Calculated properties

Crystal; Space group; System; Theory; Remark; Result
amorphous Ga-Zn oxide (Ga:Zn = 1:1); -; "O atom (bonded to 1 Ga and 3 Zn; 3.96 Å from the defect) at an O vacancy (charge 0; the missing O was bonded to 2 Ga and 1 Zn; nearest metals Zn at 1.4 Å, Ga at 1.7 Å, Ga at 3.0 Å, Ga at 3.1 Å and Ga at 3.4 Å)"; HSE06 on r2SCAN geometries; "such values missed their lab check; a learned potential made the glass"; oxygen-17 quadrupolar coupling C_Q -2.63 MHz
Ge; Fd-3m; nickel on the germanium site at the undissociated screw dislocation, Burgers vector 1/2⟨110⟩, line along ⟨110⟩, core structure: glide set, reconstructed with a double period, one defect per 16.1 Å of line; HSE06 on r2SCAN geometries; "not checked against measurements; an electronic state is unsure"; "equilibrium charge state q at the dislocation core for E_F = E_VBM + 48% of E_g -1 e; ground-state charge of the defect in bulk material away from the dislocation, Fermi level 48% of the gap above the valence band edge -1 e; 0/-1 charge-state transition energy at the dislocation core, referenced to the bulk valence band edge 0.30 eV; (0/-1) transition level above the bulk valence band maximum for the defect in bulk material 0.10 eV; (-1/-2) transition level above the bulk valence band maximum for the defect in bulk material 0.40 eV"
a-In–Ga–Zn–O with cation ratio In:Ga:Zn = 1:1:2; -; "In atom (bonded to 5 O and 1 H; to 6 O without the defect; 2.37 Å from the defect) at an O vacancy holding two H (charge +2; as one H on metal and a hydroxyl; the missing O was bonded to 2 In and 2 Zn; nearest metals Zn at 1.9 Å, In at 2.2 Å, In at 2.5 Å, Zn at 2.6 Å and Ga at 3.3 Å)"; HSE06 on r2SCAN geometries; "such values missed their lab check, which had only other elements; a learned potential made the glass"; ¹¹⁵In quadrupolar coupling constant C_Q 153 MHz
an adlayer of CHC on Rh(100); -; 1.16 nm² cell; RPBE//rev-vdW-DF2; -; "average formation energy per adsorbate at a coverage of 0.9 nm⁻², relative to gas-phase CH4 and H2 2.51 eV; average formation energy per adsorbate at a coverage of 3.4 nm⁻², relative to gas-phase CH4 and H2 2.56 eV; average formation energy per adsorbate at a coverage of 5.2 nm⁻², relative to gas-phase CH4 and H2 2.64 eV; average formation energy per adsorbate at a coverage of 6.9 nm⁻², relative to gas-phase CH4 and H2 2.72 eV; average formation energy per adsorbate at a coverage of 7.7 nm⁻², relative to gas-phase CH4 and H2 3.04 eV; average formation energy per adsorbate at a coverage of 8.6 nm⁻², relative to gas-phase CH4 and H2 3.35 eV"
Ag; Fm-3m; Ti on Ag's site at the coherent twin boundary on (111); DFT (r2SCAN); -; "m_Ti at the fault-plane nearest site 1.33 Bohr magnetons; magnetic moment of Ti far from the fault 1.38 Bohr magnetons"
Ru; P6_3/mmc; Al_Ru-O_i pair, 96-site cell, 1.72 Å separation, no common host neighbours, O with 3 Ru neighbours; RPBE on rescaled r2SCAN geometries; not checked against measurements; binding energy (positive for attraction) 1.135 eV
C vacancy with 2 N in place of 2 Si beside it near the interface of SiO2 on the polar faces of 4H-SiC; -; 3.8 Å inside 4H-SiC from interface 1, SiO2/4H-SiC on the (0001) Si face; hybrid DFT (HSE06); one site in one model; M_tot (spin) for charge state 0 0.00 Bohr magnetons
4H-SiC; P63mc; Sc on Si's site next to Ti on Si's site, 4H polytype, charge 0, spin 1/2, on the quasi-cubic site of Si and the quasi-cubic site of Si, about C1 symmetry, nucleus: Si with 4 C at 1.86 to 1.88 Å, 1.86 Å from the atom with the most spin, mean of 2 alike; hybrid DFT (HSE06); -; "net spin within the atom's Voronoi cell 0.002 electrons; N_s↑ − N_s↓ in the atom's PAW sphere -0.003 electrons; PAW-sphere p spin population of the atom -0.007 electrons; integrated d spin density inside the atomic PAW sphere 0.010 electrons"
alpha-cristobalite SiO2 (101) surface carrying 4.9 × 10¹⁴ single silanols/cm²; -; "band of the Si-O stretch of O bonded to La and Si (mixed with the antisymmetric Si-O stretch of O bonded to La and two Si; one mode per cell) at the reacting site before the step La-O-H* + Hf(NMe2)4 → La-O-Hf(NMe2)3* + HNMe2 (earlier: LaCp3 binds at O-H and loses Cp as CpH, then H2O replaces the grafted group's Cp with OH, releasing CpH (twice)), cell area 1.6 nm²"; rev-vdW-DF2; "such values missed their lab check in r2SCAN+rVV10; other bonds also changed, which the equation doesn't show"; harmonic wavenumber 986 cm⁻¹
protolytic ligand substitution of TaF5(g) with CH3C(O)OH(g) that produces Ta(CH3C(O)O)F4(g) and releases HF(g); -; -; ωB97X-D3(BJ); -; "Ta-O distance (new bond, first product) 2.14 Å; BO_Mayer(Ta–O) of the new bond in product 1 1.19; Hirshfeld partial charge on the Ta atom of the first product 0.93 e; interatomic distance R(H-F) of the newly created bond in the second product 0.93 Å; BO_Mayer(H–F) of the new bond in product 2 0.97"
clean Ir(111) surface; -; "C atom (bonded to 3 H and C; one of 9 alike) of intact adsorbed Ta(NtBu)(NEt2)3, surface coverage 0.63 nm⁻²"; r2SCAN on r2SCAN+rVV10 geometries; -; "Bader effective charge of carbon in the ground state 0.00 e; CLS_max − CLS_min for C 1s over like atoms (initial state) 0.60 eV"
gaseous Cr(CO)4(N2)⁺; -; quartet, cation of: tetracarbonyl(dinitrogen)chromium; ωB97X-D3(BJ); a ground state's spin is unsure; "Cr Hirshfeld charge 0.39 e; q_Hirshfeld per CO ligand 0.11 e; Hirshfeld charge on the dinitrogen ligand 0.16 e; Hirshfeld spin density on Cr 2.76; net spin population on each carbon monoxide ligand by Hirshfeld partitioning 0.04; Hirshfeld spin population on the dinitrogen ligand 0.07"